Formula & Case & Functional & Remark & net growth per cycle of rhodium at a deposition temperature of 200 °C [atoms/nm²] \\
\hline
Rh(acac)(cod)/H$_{2}$ thermal ALD process for Rh on Rh(111) & doses: 10 Pa for 2 s then 100 Pa for 10 s, with 5 s purges, acac: acetylacetonate, cod: 1,5-cyclooctadiene & a mean-field microkinetic model on r2SCAN+rVV10//rev-vdW-DF2 (worse than guessing on published processes) & this model missed its lab check; the model has no sink for the precursor's carbon, so any that stays limits growth; the slab's lower magnetic state isn't used; no growth of Rh, with solid C favoured; that may be false, as this functional puts deposition too far uphill & 0.00 \\